First-principles data

gas-phase reaction [Al(SH)3]2 → 2 Al(SH)3; CCSD(T)//PBE0-D3(BJ) (remark: not checked against measurements); ΔH_diss(298 K) 134.8 kJ/mol
abstraction saddle point of the gas-phase reaction TiBr4 + CH3 → TiBr3 + CH3Br, on the doublet surface; ωB97X-D3(BJ); length of the Ti-Br bond being cleaved 2.31 Å; breaking-bond Ti-Br MBO 1.14; distance between the C and Br atoms of the bond being made 2.53 Å; Mayer bond order of the developing carbon–bromine bond 0.31
bare Co(0001) surface, surface Co atom (bonded to 9 Co, and to Cl of the adsorbate; level with the adsorbate-free surface's top heavy atom; one of 6 alike) beside reacted Si(nPr)Cl3 (split into C3H7ClSi (on Co) and 2 × Cl (on Co)), coverage = 1.19/nm2; PBEsol ΔSCF on r2SCAN+rVV10 geometries (remark: its lab check passed, but had no case like this; its calibration, in a metal, may not carry over; other products may be lower; about the mean of a spin-split line); Co 2p3/2 binding energy (referenced to the Fermi level, calibrated to one measured line) 778.13 eV
amorphous In-Ga-Zn oxide (In:Ga:Zn = 1:1:2), O atom (bonded to 1 Ga and 3 Zn at 1.84 to 2.15 Å), defect-free, quenched sample 3; LAK on r2SCAN geometries (remark: such values missed their lab check; a learned potential made the glass); ¹⁷O quadrupole coupling C_Q (eQV_zz/h) -4.07 MHz
the aqueous cleavage of the Ge-O bond of Ge(OH)3-OGe(OH)3 (a cluster model of GeO2) by NH2OH (by its O), 3 further explicit waters, etchant at 1 mol/L, associative path; ωB97M-V/C-PCM//B3LYP-D4 (remark: this method missed its lab check); Gibbs free energy of association of the separated reactants into the reactant complex at 25 °C 17.7 kJ/mol; relative Gibbs energy of TS1 (Ge-O formation, 25 °C, separated reactants taken as zero) 29.1 kJ/mol; ΔG for forming the first intermediate, an adduct, from the separate reactants at 25 °C 5.8 kJ/mol; G_rel of the 2nd TS (H transfer, 25 °C, reference: reactants at infinite separation) 54.9 kJ/mol; G_rel of intermediate 2 (adduct, 25 °C, reference: reactants at infinite separation) 37.0 kJ/mol; relative Gibbs energy of TS3 (Ge-O scission, 25 °C, separated reactants = 0) 49.8 kJ/mol
silicon (001) (clean, 2x1 reconstruction), band of the Si-H stretch of SiH bonded to three Si (one mode per cell) at the reacting site after the step Si2H6(g) → Si2H5* + H* (at neighbouring atoms of two dimers in one row (bare Si and bare Ge)), cell covering 2.4 square nanometres; PBEsol (remark: the product may have lower forms); average bond length for the stretching mode 1.509 Å
3C-carborundum, Ru_Si defect, zero net charge; r2SCAN + T-matrix and Boltzmann transport (remark: this method missed its lab check; may not be converged in the phonon mesh; rough, as it's largely extrapolated to long waves); lattice thermal conductivity at 300 K for a defect concentration of 1 × 10²¹ cm⁻³ 80.8 W m-1 K-1
OH-terminated amorphous HfO2 (6.7 OH nm⁻²), reaction ethanedithiol → C2H5S2* + H* (by S-H scission; ethanedithiol = 1,2-ethanedithiol), cell footprint 1.19 nm²; ωB97M-V//r2SCAN+rVV10 (remark: not checked against measurements; one patch of a glass that a learned potential made); reaction energy from the separated reactants to the adsorbed products -0.81 eV
low-density a-InGaZnO4 (ρ = 5.53 g/cm³), O atom (bonded to 2 Ga and 1 Zn; 2.58 Å from the defect) at interstitial H (charge -1; as H on metal; nearest metals Zn at 1.7 Å, Zn at 1.9 Å, Zn at 2.1 Å, Ga at 2.7 Å and Zn at 2.7 Å); r²SCAN (remark: not checked against measurements; a learned potential made the glass; usually not the lowest form at this charge; without the cell's charged background, about 0.2 eV higher per unit of positive charge; with the core hole its sign may differ); O 1s binding energy shift without final-state effects, relative to the O average in the defect-free film -0.41 eV; initial-state oxygen 1s core-electron binding energy minus that of the same atom without the defect -0.41 eV
initially bare Ru(0001), after adsorbing 5.3 Br per nm², reaction HBr(g) → Br(surface) + 1/2 H2(g), 0.76 nm² cell; RPBE//r2SCAN+rVV10 (remark: r2SCAN+rVV10 missed its lab check); integral reaction energy at this coverage, averaged from zero coverage -1.47 eV
Lu-doped rocksalt AlN with 33.3% of the cation sites substituted, stress-free, Al32Lu16N48 SQS supercell, one configuration; PBEsol (remark: not checked against measurements); lattice constant a 4.330 Å
CuAl (C2/m), W_Cu defect, Cu(4i) site with dNN = 2.49 Å (to Al), cell angle β = 125°; r²SCAN; Ω_rel (supercell size: 240 sites) 10.0 Å³; shortest defect–Al distance 2.56 Å; Bader charge of the W defect atom -3.26 e
copper (Fm-3m), Ge solute substituting for Cu at the 60° dislocation with Burgers vector 1/2⟨110⟩, b = 1/2⟨110⟩, line direction ⟨110⟩, slip plane (111), defect spacing of 7.6 Å along the line; PBEsol; shortest interatomic distance to Ge in the bulk crystal 2.54 Å; Löwdin atomic charge on Ge (bulk) -1.18 e
short-circuited Pt(111)/wurtzite Al0.67Sc0.33N(0001)/Pt(111) capacitor, 8 cation planes thick, ordered alloy with zigzag chains of the rarer cation, fcc Pt strained to fit the film, abrupt single-domain model, with 1/3 H added for each outermost cation at its top interface, polarized away from the top interface; RPBE on r2SCAN+rVV10 geometries (remark: the same calculation in HSE06 missed its lab check); electron injection barrier at the electrode from which the polarization points away 1.79 eV; Φn (P pointing toward the interface) 1.95 eV; p-type SBH (polarization away from the interface) 1.22 eV; hole Schottky barrier height with polarization pointing toward the interface 1.06 eV
amorphous SiO2 surface with 4.1 OH groups per nm², band of the twist of CH2 bonded to C and N (mixed with the rock of CH3 bonded to C; 3 modes per cell) at the reacting site before the step O-H* + O-Hf(NEtMe)3* → (O)2Hf(NEtMe)2* + HNEtMe (earlier: Hf(NEtMe)4 binds at O-H and loses NEtMe as HNEtMe), cell covering 1.5 square nanometres; rev-vdW-DF2 (remark: not checked against measurements; one small patch, and a learned potential made the glass); infrared intensity I⊥ (per cell, field perpendicular to the surface plane) 1.0 km/mol
amorphous indium gallium zinc oxide with an atomic ratio of In:Ga:Zn = 10:1:1, O atom (bonded to 4 In; 3.41 Å from the defect) at interstitial H (charge -1; as a hydroxyl; nearest metals Zn at 2.5 Å, In at 2.6 Å, In at 2.6 Å, In at 3.0 Å and In at 3.3 Å); r²SCAN (remark: not checked against measurements; a learned potential made the glass; it may ionize in a larger cell; metals trap two of the electrons, and in HSE06 such forms are almost never as stable as charge +1; without the cell's charged background, about 0.2 eV higher per unit of positive charge; with the core hole its sign may differ); O 1s binding energy shift without final-state effects, relative to the O average in the defect-free film 0.43 eV; initial-state oxygen 1s core-electron binding energy minus that of the same atom without the defect 0.18 eV
the reaction CH3CH2CH2CH3* → CH3CH2CH2CH2* + H* on Si-terminated C54-TiSi2(111); RPBE//rev-vdW-DF2 (remark: the reactant is unbound in this method, so this means little); forward activation barrier from the adsorbed reactant 1.79 eV
amorphous indium gallium zinc oxide with an atomic ratio of In:Ga:Zn = 4:2:3, O atom (bonded to 2 In, 1 Ga and 1 Zn at 1.99 to 2.15 Å), quenched structure 4, no defects; r²SCAN (remark: such values missed their lab check; a learned potential made the glass); ¹⁷O quadrupole coupling C_Q (eQV_zz/h) -1.66 MHz; electric-field-gradient (EFG) asymmetry η 0.40
one Sc atom on free-standing pristine monolayer GaS; rev-vdW-DF2 on r2SCAN+rVV10 geometries (remark: not checked against measurements; the highest hop lies on one face, not in the crossing; a lower state that displaces an atom of the sheet isn't counted); penetration barrier through the sheet from the most stable site 1.64 eV
acetylacetonate release SiH3OC(CH3)(CHC(CH3)(O))* → acac* + SiH3* on mixed Ni/Si-terminated NiSi(111), acac: acetylacetonate; rev-vdW-DF2 (remark: this method missed its lab check); ETS − E(gas-phase reactant) -1.81 eV
pristine Pt(111), MoCl5 adsorbed on a full inhibitor layer of bis(dimethylamino)dimethylsilane (bound by SiMe2(NMe2)2 → SiC6H17N2* + ½ H2; 1.2 per nm²), lateral cell area 1.67 nm², under 10 Pa of gas; transition-state theory on optB88-vdW//r2SCAN+rVV10 (remark: not checked against measurements; its electronic state is in doubt; with estimated vibrations); log10(θ) at adsorption-desorption equilibrium for the intact molecule, 400 °C, reactions ignored 0.0
Li-Ti co-doped wurtzite GaN with 12.5% Li and 25% Ti on the cation sites, stress-free, Ga30Ti12Li6N48 SQS supercell, one configuration; r²SCAN (remark: not checked against measurements); lattice constant a 3.237 Å; cell parameter c 5.109 Å
Si-O bond-breaking reaction of water with the borosilicate glass model SiF3-OB(OH)2 in aqueous solution (aided by H3PO4), extra explicit waters: 3, etchant: 1 M, mechanism: associative; LC-ωPBE-D3(BJ)/SMD//B3LYP-D4 (remark: this method missed its lab check); Gibbs free energy of the product complex relative to the separated reactants at 25 °C 4.4 kJ/mol
Al2SiO5 in the amorphous state, reaction Si-O + HF → Si-F + H-O of one molecule with one Si-O bond, at one 1.57 Å bond picked for a low transition state, with the attacked Si bonded to 4 O, and the leaving O to 1 Si and 1 Al at an angle of 121° to the bond, with the molecule beside it, before it reacts; r2SCAN+rVV10 (remark: a learned potential made the glass; other bonds change too); Bader charge on Si at the site of attack 3.25 e; AIM charge on the departing oxygen atom -1.59 e; AIM charge on the fluorine atom from the reactant molecule -0.81 e; net Bader charge on the transferring H 0.73 e